Within r²SCAN, ScPt5As in P4/mmm, no. 123 is found to have a lattice constant a of 4.010 Å, a lattice constant c of 7.056 Å, a density of 16.03 g/cm³, a mean distance to the nearest neighbour of 2.615 Å and a mean distance from As to its 8 nearest neighbours of 2.535 Å.